Calculated properties

With DLPNO-CCSD(T)/CBS//B3LYP-D4 plus ωB97M-V/SMD solvation, we obtain for the aqueous reaction of H$_2$O$_2$ with GeH$_2$(GeH$_3$)-GeH$_3$ (a model cluster for germanium) that oxidizes the Ge–Ge bond (one-step oxidation pathway at c$_{etchant}$ = 1 M, model with 3 additional explicit H₂O) (remark: this method missed its lab check; the change with temperature is unreliable; B3LYP-D4 and ωB97M-V disagree, so the saddle may be misplaced; ωB97M-V's barriers for Ge and SiGe are far above those from measured etch rates) a log10 of the per-bond transition state theory rate in s⁻¹ at 80 °C in 1 M etchant of -12.2.
With RPBE, we obtain for a substitutional iron impurity (Fe$_{Co}$) in hcp cobalt [P6$_3$/mmc, hexagonal] (remark: this method missed its lab check) a defect relaxation volume of 1.1 Å^3, a rate of change of formation energy with (001) in-plane biaxial tensile strain of -4 meV/% and a ∂E$_{form}$/∂ε for [100] uniaxial loading with free lateral relaxation, tensile strain positive of -1 meV/%.